Simulation summary

1. ZrO₂ with the monoclinic P21/c structure and 18.8% cationic substitution by Ge, stress-free, one quasi-random Zr26Ge6O64 cell: r2SCAN+rVV10 (remark: the monoclinic phase is strongly distorted) Q_Bader(Ge), mean 2.51 e, Q_Bader(Zr), mean 2.68 e, Q_Bader(O), mean -1.33 e
2. polar orthorhombic ZrO₂ doped with 6.25% Ge (cation-site basis), dopant-ordered by filling adjacent cation planes perpendicular to the Pca2_1 c axis in turn, stress-free, Zr30Ge2O64 cell: r2SCAN+rVV10 Q_Bader(Ge), mean 2.50 e, Q_Bader(Zr), mean 2.69 e, Q_Bader(O), mean -1.34 e
3. Ge-doped tetragonal ZrO₂ (P42/nmc) with 6.25% of the cation sites substituted, stress-free, one quasi-random Zr30Ge2O64 cell: r2SCAN+rVV10 Q_Bader(Ge), mean 2.48 e, Q_Bader(Zr), mean 2.70 e, Q_Bader(O), mean -1.34 e
4. ZrO₂ in the polar orthorhombic Pca2_1 structure doped with Ge at 6.25% of cation sites and containing uncompensated O vacancies at 3.12% of O sites, stress-free, one quasi-random Zr30Ge2O62 cell: r2SCAN+rVV10 Q_Bader(Ge), mean 1.34 e, Q_Bader(Zr), mean 2.68 e, Q_Bader(O), mean -1.34 e
5. Ge-doped antipolar orthorhombic Pbca Hf₀.₅Zr₀.₅O₂ with 6.25% of the cation sites occupied by Ge, clamped to the polar phase's (001) plane at -2% biaxial strain, in its own lowest orientation, one quasi-random Hf15Zr15Ge2O64 cell: r2SCAN+rVV10 Q_Bader(Ge), mean 2.51 e, Q_Bader(Hf), mean 2.73 e, Q_Bader(Zr), mean 2.69 e, Q_Bader(O), mean -1.35 e
6. Ge-doped antipolar orthorhombic Pbca HfO₂ with 25% of the cation sites occupied by Ge, stress-free, one quasi-random Hf24Ge8O64 cell: r2SCAN+rVV10 Q_Bader(Ge), mean 2.51 e, Q_Bader(Hf), mean 2.73 e, Q_Bader(O), mean -1.34 e
7. tetragonal (P42/nmc) Hf0.5Zr0.5O2 with Ge on 3.12% of the cation sites, stress-free, one quasi-random Zr16Hf15GeO64 cell: r2SCAN+rVV10 Q_Bader(Ge), mean 2.49 e, Q_Bader(Hf), mean 2.74 e, Q_Bader(Zr), mean 2.70 e, Q_Bader(O), mean -1.36 e
8. ZrO₂ with the monoclinic P21/c structure and 3.12% cationic substitution by Ge, stress-free, one quasi-random Zr31GeO64 cell: r2SCAN+rVV10 Q_Bader(Ge), mean 2.51 e, Q_Bader(Zr), mean 2.68 e, Q_Bader(O), mean -1.34 e
9. Hf₀.₅Zr₀.₅O₂ with the monoclinic P21/c structure and 9.38% cationic substitution by Ge, stress-free, one quasi-random Zr15Hf14Ge3O64 cell: r2SCAN+rVV10 Q_Bader(Ge), mean 2.52 e, Q_Bader(Hf), mean 2.72 e, Q_Bader(Zr), mean 2.68 e, Q_Bader(O), mean -1.34 e